First-principles data

r²SCAN+rVV10 run on tetragonal TiAl3(112)/monoclinic Ga2S3(010) finished: dipole-induced potential shift at the interface = -1.17 eV
r²SCAN+rVV10 run on orthorhombic Zn2SnO4(101) [spinel (111)]/tetragonal MgSiAs2(100) finished: dipole-induced potential shift at the interface = -1.02 eV
r²SCAN+rVV10 run on perovskite Ti3AlN(110)/cubic Sc4C3(110) finished: dipole-induced potential shift at the interface = 0.70 eV
r²SCAN+rVV10 run on hexagonal AuSn(0001)/cubic CdSe(111)A finished: dipole-induced potential shift at the interface = -1.11 eV
r²SCAN+rVV10 run on Fm-3m Th(111) on R-3m RbSmSe2(10-14) finished: dipole-induced potential shift at the interface = 0.96 eV